DFT (PBEsol) predicts that cubic copper sulfide CuS (F-43m, cubic) has a lattice constant a of 5.129 Å, a density of 4.707 g/cm³ and a mean distance to the nearest neighbour of 2.221 Å. In experiments on CuS (covellite, P63/mmc), the density is 4.7 g/cm³ (specific gravity). In experiments on CuS (zincblende, F-43m), a = 5.387 Å (film, electron diffraction).

DFT (PBE) gives tetragonal hafnium zirconium titanium oxide HfZr₂TiO₈ (P-4m2, tetragonal) (at 8 GPa) a calculated smallest direct gap of 2.407 eV.